First-principles data

LaIrGaN (No. 129)
functional: DFT-r2SCAN
average Bader volume per La atom: 20.6 Å3
average Bader volume per Ir atom: 21.2 Å3
average Bader volume per Ga atom: 11.7 Å3
average Bader volume per N atom: 16.4 Å3

SrPtCd (No. 62)
functional: DFT-r2SCAN
Pt 5d orbital occupancy per atom: 9.5
Pt 5d-band center vs. EF (occupied states): -2.74 eV
Cd 4d orbital occupancy per atom: 10
Cd 4d-band center vs. EF (occupied states): -9.02 eV

thallium hexafluorophosphate (No. 166)
functional: DFT-r2SCAN
dNN(P–F): 1.62 angstrom
dNN(Tl–F): 3.06 angstrom

Ho6MnBi2 (No. 189)
functional: r2SCAN+rVV10
electronic density of states at the Fermi level N(EF): 0.35 per eV per atom

Y3RhPt2Zn3 (No. 189)
functional: DFT-r2SCAN
average Y Bader charge: 1.73 e
average Rh Bader charge: -1.32 e
average Pt Bader charge: -1.86 e
average Zn Bader charge: -0.05 e

Mg2Pd9Au (P4/mmm)
functional: DFT-r2SCAN
Vzz at the Mg nucleus: -0.03 ×10²¹ V/m²

Cs2UB2O7 (No. 15)
functional: DFT-r2SCAN
Vzz at the Cs nucleus: 7.70 ×10²¹ V/m²
(Vxx − Vyy)/Vzz at the Cs site: 0.65
absolute value of eQV_zz/h at the cesium nucleus: 0.638 MHz
maximum cesium nuclear quadrupole resonance (NQR) frequency: 0.131 MHz
Vzz at the U nucleus: 82.2 ×10²¹ V/m²
(Vxx − Vyy)/Vzz at the U site: 0.15

Rb3Pu2HfTe6 (C2/m)
functional: r2SCAN+rVV10
transport spin polarization: 100 %

Hf3TaC4 (No. 65)
functional: DFT-r2SCAN
electronic density of states N(EF) with SO coupling: 0.18 per eV per atom
cohesive energy including spin-orbit coupling: 8.02 eV atom⁻¹

KTaF6 (P42/mcm)
functional: DFT-r2SCAN
E(VB) − E(VB−1): 0.00 eV

AgAuGa2S4 (No. 82)
functional: DFT-HSE06
calculated band-gap energy: 1.59 eV

C16H21N3 (Cc)
functional: r2SCAN+rVV10
energy above hull (E_hull): 152 meV atom⁻¹
E_coh: 4.72 eV atom⁻¹
density ρ: 1.23 g/cm3

Ba4ScWReO12 (No. 160)
functional: DFT-r2SCAN
effective mass of electrons: 2.40 m_e

Ca3RuN3 (No. 176)
functional: DFT-r2SCAN
dNN(Ru–N): 1.87 angstrom
dNN(Ca–N): 2.46 angstrom

Sc4Pt3Sn (No. 166)
functional: DFT-r2SCAN
stiffness matrix element C11: 171 GPa
stiffness matrix element C12: 122 GPa
stiffness matrix element C13: 91.4 GPa
stiffness matrix element C33: 188 GPa
stiffness matrix element C44: 28.6 GPa
stiffness matrix element C14: 3.1 GPa

Ba2ScPaO6 (No. 225)
functional: DFT-r2SCAN
formation energy per atom: -3.64 eV atom⁻¹

bismuth selenobromide (No. 62)
functional: r2SCAN+rVV10
stiffness matrix element C11: 32.2 GPa
stiffness matrix element C12: 14.0 GPa
stiffness matrix element C13: 20.3 GPa
stiffness matrix element C22: 59.2 GPa
stiffness matrix element C23: 15.5 GPa
stiffness matrix element C33: 21.7 GPa

K3SrEu2O6 (No. 12)
functional: DFT-r2SCAN
magnetization: 0.62 T
degree of spin polarisation at the Fermi energy: 100 %

HfTi2Zn (P4/mmm)
functional: DFT-r2SCAN
average Bader volume per Hf atom: 19.6 Å3
average Bader volume per Ti atom: 14.4 Å3
average Bader volume per Zn atom: 21.5 Å3

Cs2RbPbBr5 (No. 71)
functional: r2SCAN+rVV10
conduction-band effective mass along a: 0.10 m_e
me* along b: 3.4 m_e

CaC6 (No. 194)
functional: DFT-r2SCAN
electronic density of states at the Fermi level N(EF): 0.21 per eV per atom

LaZrSb2 (No. 166), recoil-free γ-ray resonance absorption by antimony-121
functional: r2SCAN+rVV10
Sb IS vs. InSb: 1.28 mm/s
quadrupole coupling eQV_zz at the Sb site: 0.48 mm/s
Vzz at the Sb nucleus: -1.09 ×10²¹ V/m²
(Vxx − Vyy)/Vzz at the Sb site: 0.00

PdCuSn2 (No. 164)
functional: DFT-r2SCAN
ρλ product along the least favorable axis: 13.1 ×10⁻¹⁶ Ω m²

Cu3MnO6 (Cmmm)
functional: r2SCAN+U
magnetic moment per atom: 0.05 μB per atom